- monoclinic BiAlB2O6 (C2/c, monoclinic): r2SCAN meta-GGA density 6.49 g/cm³, energy above competing phases 106 meV/atom, cohesive energy 5.88 eV/atom
- tetragonal Ba4Sr4Ca4H5F19 (P-42m, tetragonal), H vacancy: r2SCAN, against HSE06's band edges defect's donor level, below the conduction-band bottom 1.15 eV, defect's acceptor level, above the valence-band top 4.38 eV, defect's deepest level, from the nearer band edge 1.15 eV